DFT results

Ga2AlAs3 (No. 36), ordered Cmc21 structure with 33% unlike-atom pairs | MACE-MPA-0 (machine-learned potential) | volume: 24 Å³ per atom
Pt4AgPdGe2 (No. 8) | PBEsol+DMFT | long-time d-shell moment in the paramagnet (maximum over sites): 0.027 Bohr magnetons | instantaneous d-shell moment (maximum over sites): 0.743 Bohr magnetons | quasiparticle mass enhancement factor m*/mb: 1.008
Al3Sc2In2N7 (No. 139), (001) biaxial strain, ε = -1.5% | LAK | computed band-gap energy: 1.1 eV
UGeSe (No. 139) | PBEsol+SOC (remark: doubtful) | net spin moment: 0.4 μB per atom